Computed values

| crystal | space group | theory | electron effective mass along the c axis [m_0] | electron m* (∥ a) [m_0] | effective electron mass in the b direction [m_0] |
|---|---|---|---|---|---|
| GaOBr (gallium oxybromide) | Pca21, orthorhombic | r2SCAN+rVV10 | 0.35 | 0.40 | 0.40 |